Computed values

r2SCAN+rVV10 predicts that the (20-1) surface of V2Se3 [C2/m] has a surface energy of 0.18 J/m2.
r2SCAN, for the best-conducting or the mean polarisation gives cubic La3MgO [Pm-3m] (remark: above a zero of ε1 at 1.40 eV that is too damped to count) an energy of the lowest plasmon for the best-conducting or the mean polarisation of 5.52 eV.